According to a symmetry test for polarity (on r2SCAN's structure), stannite-type GaZn2CuS4 has an intrinsic coercive electric field Ec of 0 MV/cm. According to a switching path (energies and Berry phases in r2SCAN), TlBiO3 (R3c) has an intrinsic coercive electric field Ec of 41.9 MV/cm. At the a switching path (energies and Berry phases in r2SCAN) level, monoclinic WYCaNaO6 (P21, no. 4) shows an intrinsic coercive electric field Ec of 52.4 MV/cm. According to a switching path (energies and Berry phases in r2SCAN), monoclinic ordered K0.5Na0.5NbO3 (Pm, no. 6) has an intrinsic coercive electric field Ec of 6.7 MV/cm. According to a switching path (energies and Berry phases in r2SCAN+rVV10), tetragonal MnK2Br5 (I4mm, no. 107) has an intrinsic coercive electric field Ec of 44.5 MV/cm. At the a symmetry test for polarity (on r2SCAN's structure) level, tetragonal BeCdSe2 (I-42d, no. 122) shows an intrinsic coercive electric field Ec of 0 MV/cm.